Computed values

CaPdCu (Imma)
functional: DFT-PBEsol
formation energy: -0.5 eV/atom